Calculated properties

Within r²SCAN, orthorhombic Y4MgCu3 in Pmmm is found to have an interband imaginary permittivity ε″ at 0.5 eV of 73, an interband imaginary permittivity ε″ at 0.75 eV of 48, an interband imaginary permittivity ε″ at 1 eV of 34, an interband imaginary permittivity ε″ at 1.25 eV of 17, an interband imaginary permittivity ε″ at 1.5 eV of 11 and an interband imaginary permittivity ε″ at 2 eV of 10.
cubic NiInGe in F-43m was studied in r²SCAN, where its interband imaginary permittivity ε″ at 0.5 eV equals 28, its interband imaginary permittivity ε″ at 0.75 eV equals 17, its interband imaginary permittivity ε″ at 1 eV equals 15, its interband imaginary permittivity ε″ at 1.25 eV equals 14, its interband imaginary permittivity ε″ at 1.5 eV equals 13 and its interband imaginary permittivity ε″ at 2 eV equals 19.
cubic Y2RhPt in Fm-3m was studied in r²SCAN, where its interband imaginary permittivity ε″ at 0.5 eV equals 15, its interband imaginary permittivity ε″ at 0.75 eV equals 29, its interband imaginary permittivity ε″ at 1 eV equals 22, its interband imaginary permittivity ε″ at 1.25 eV equals 17, its interband imaginary permittivity ε″ at 1.5 eV equals 13 and its interband imaginary permittivity ε″ at 2 eV equals 7.6.
cubic LaYSc2 in Fm-3m was studied in r²SCAN, where its interband imaginary permittivity ε″ at 0.5 eV equals 43, its interband imaginary permittivity ε″ at 0.75 eV equals 44, its interband imaginary permittivity ε″ at 1 eV equals 43, its interband imaginary permittivity ε″ at 1.25 eV equals 30, its interband imaginary permittivity ε″ at 1.5 eV equals 15 and its interband imaginary permittivity ε″ at 2 eV equals 12.
Within r²SCAN, monoclinic Cu3Ag in C2/m is found to have an interband imaginary permittivity ε″ at 0.5 eV of 34, an interband imaginary permittivity ε″ at 0.75 eV of 7.7, an interband imaginary permittivity ε″ at 1 eV of 2.8, an interband imaginary permittivity ε″ at 1.25 eV of 1.4, an interband imaginary permittivity ε″ at 1.5 eV of 0.82 and an interband imaginary permittivity ε″ at 2 eV of 5.7.
Within r²SCAN, orthorhombic Nb2Au2Al in Cmmm is found to have an interband imaginary permittivity ε″ at 3 eV of 17 and an interband imaginary permittivity ε″ at 5 eV of 9.6.
Within r²SCAN, trigonal Ti8Al2C3N3 in P-3m1 is found to have an interband imaginary permittivity ε″ at 0.5 eV of 61, an interband imaginary permittivity ε″ at 0.75 eV of 43, an interband imaginary permittivity ε″ at 1 eV of 35, an interband imaginary permittivity ε″ at 1.25 eV of 24, an interband imaginary permittivity ε″ at 1.5 eV of 27 and an interband imaginary permittivity ε″ at 2 eV of 24.
Within r²SCAN, tetragonal CaPt3Ge in P4mm is found to have an interband imaginary permittivity ε″ at 0.5 eV of 26, an interband imaginary permittivity ε″ at 0.75 eV of 32, an interband imaginary permittivity ε″ at 1 eV of 29, an interband imaginary permittivity ε″ at 1.25 eV of 27, an interband imaginary permittivity ε″ at 1.5 eV of 34 and an interband imaginary permittivity ε″ at 2 eV of 23.
monoclinic La6NiOs2Br3 in C2/m was studied in r2SCAN+rVV10, where its interband imaginary permittivity ε″ at 0.5 eV equals 22, its interband imaginary permittivity ε″ at 0.75 eV equals 22, its interband imaginary permittivity ε″ at 1 eV equals 12, its interband imaginary permittivity ε″ at 1.25 eV equals 6.2, its interband imaginary permittivity ε″ at 1.5 eV equals 7.8 and its interband imaginary permittivity ε″ at 2 eV equals 9.2.
orthorhombic LaCu5Al7 in Imm2 was studied in r²SCAN, where its interband imaginary permittivity ε″ at 3 eV equals 18 and its interband imaginary permittivity ε″ at 5 eV equals 8.2.
tetragonal NbPt8 in I4/mmm was studied in r²SCAN, where its interband imaginary permittivity ε″ at 0.5 eV equals 93, its interband imaginary permittivity ε″ at 0.75 eV equals 62, its interband imaginary permittivity ε″ at 1 eV equals 48, its interband imaginary permittivity ε″ at 1.25 eV equals 44, its interband imaginary permittivity ε″ at 1.5 eV equals 41 and its interband imaginary permittivity ε″ at 2 eV equals 31.
Ba3Rh2In3 in Cmcm was studied in r²SCAN, where its interband imaginary permittivity ε″ at 3 eV equals 7.4 and its interband imaginary permittivity ε″ at 5 eV equals 3.6.